DFT results

When In5 Ni2 Zr4 (10-1) [P2/m, No. 10] (spin-unpolarized) is calculated with r²SCAN, the surface energy is 1.15 J m-2.